First-principles data

GaGeSb (P-3m1), (10-10) surface, ending in 2 Ga over GeSb
functional: r²SCAN+rVV10
work function: 4.0 eV

monoclinic Zr$_2$O(AsO$_4$)$_2$(001) (C2/m, #12), top layer ZrO$_3$, then OAs, from the bulk band edges
functional: r2SCAN meta-GGA
ionization energy: 7.0 eV

BaAg2Te2 (Pnma), (100) surface, ending in Ba over Te
functional: r²SCAN+rVV10
tensile surface stress averaged over directions: -0.8 N/m

orthorhombic Y$_5$Rh$_2$In$_4$ (Pbam, #55), In/Rh site exchange, charge: 0
functional: r2SCAN meta-GGA
energy to exchange two nearby atoms: 1.52 eV

Pr2O2Te (I4/mmm), Te vacancy
functional: HSE06 hybrid DFT
remark: further charges may be stable; 4f levels left out
transition level above valence band (+2/+1): 1.83 eV
transition level below conduction band (+2/+1): 0.54 eV
transition level above valence band (+1/0): 2.20 eV
transition level below conduction band (+1/0): 0.16 eV

Sc5Sn3Si (P63/mcm), (10-11) surface, ending in half a plane of Sc2Si over Sn
functional: r2SCAN meta-GGA
surface energy: 1.2 J/m2

cubic Mg$_6$GeO$_8$ (Fm$\bar{3}$m, #225), germanium vacancy defect
functional: r²SCAN with HSE06 band edges
remark: further charges may be stable
transition level above valence band (-3/-4): 4.53 eV
transition level below conduction band (-3/-4): 1.65 eV

cubic Ca$_3$PI$_3$(310) (I4$_1$32, #214), top layer a half-occupied layer of Ca$_2$P$_2$I$_2$, then Ca, from the bulk band edges
functional: HSE06 hybrid DFT
electron affinity: 2.4 eV

delta-TaN(331), top layer Ta, then N
functional: r2SCAN meta-GGA
work function: 4.5 eV
experiment: TaN (phase not stated): work function = 4.3 eV (film, approximate, gate metal)

monoclinic Na$_2$CrO$_4$·4H$_2$O(001) (P2$_1$/c, #14), top layer H, then a half-occupied layer of Na and O
functional: r2SCAN meta-GGA
tensile surface stress averaged over directions: 0.2 N/m

rhombohedral K$_2$Sn(NH$_2$)$_6$(0001) (R$\bar{3}$, #148), top layer K, then 3 H, from the bulk band edges
functional: HSE06 hybrid DFT
ionization energy: 5.0 eV

trigonal BaCoO$_2$(10$\bar{1}$0) (P3$_1$21, #152), top layer CoO, then Ba, from the bulk band edges
functional: r²SCAN+U
ionization energy: 3.4 eV

zinc blende ZnS (F$\bar{4}$3m, #216), vacancy–chlorine complex (Vac$_{S}$–Cl$_{S}$)
functional: HSE06 hybrid DFT
remark: the host may rearrange around Cl_S–v_S(0)
net spin moment (charge 0): 1 μB

orthorhombic Ba$_3$Sr$_4$O$_7$(011) (Immm, #71), top layer a half-occupied layer of Ba, then O, Ba, O and Sr
functional: r2SCAN meta-GGA
tensile surface stress averaged over directions: 1.3 N/m

YCuTeS (P21/c), interstitial H, in the growth that favours it most
functional: r²SCAN with HSE06 band edges
formation energy with Fermi level in mid gap: 1.80 eV

monoclinic Rb$_3$Tl$_2$I$_5$ (C2/m, #12), hydrogen in an interstitial position
functional: r²SCAN+rVV10 with HSE06 band edges
transition level above valence band (+1/0): 1.64 eV
transition level below conduction band (+1/0): 2.17 eV
transition level above valence band (0/-1): 1.80 eV
transition level below conduction band (0/-1): 2.01 eV

triclinic C$_5$H$_5$CoN$_5$O$_3$(001) (P$\bar{1}$, #2), top layer H, then HO
functional: r²SCAN+rVV10
calculated gap at face: 1.33 eV

monoclinic Rb$_2$YScTe$_4$ (P2/m, #10), zirconium-on-yttrium substitution
functional: r²SCAN+rVV10 with HSE06 band edges
transition level above valence band (+1/0): 1.19 eV
transition level below conduction band (+1/0): 0.57 eV
transition level above valence band (0/-1): 1.67 eV
transition level below conduction band (0/-1): 0.10 eV

GaTeCl (Pnnm), N on Te's site
functional: r²SCAN+rVV10 with HSE06 band edges
remark: further charges may be stable
zero phonon line (electron capture at charge 0): 2.20 eV
relaxation energy (electron capture at charge 0): 0.56 eV
mean phonon energy (electron capture at charge 0): 30 meV
lower bound on the Huang Rhys factor (electron capture at charge 0): 18.6
classical barrier to nonradiative capture (electron capture at charge 0): 1.21 eV
emission peak if radiative (electron capture at charge 0): 1.64 eV

tetragonal TaRuPd$_2$(111) (P4/mmm, #123), top layer TaRuPd$_2$, then TaRuPd$_2$
functional: r2SCAN meta-GGA
surface energy: 2.2 J/m2

rhombohedral KAsF$_6$(11$\bar{2}$0) (R$\bar{3}$, #148), top layer F, then F and F, from the bulk band edges
functional: HSE06 hybrid DFT
ionization energy: 11.4 eV

cubic RbY$_3$F$_{10}$(110) (Fm$\bar{3}$m, #225), top layer F (out of 5 F), then 2 F, 2 Y, 4 F (out of 5 F) and Rb$_2$Y$_2$F$_6$, from the bulk band edges
functional: HSE06 hybrid DFT
ionization energy: 9.0 eV

AgAlS1.792Se0.208 (I-42d), random alloy
functional: HSE06 hybrid DFT
calculated band gap: 3.0 eV

Ge2SeS (P21/m)
functional: HSE06 hybrid DFT
calculated layer band gap: 2.21 eV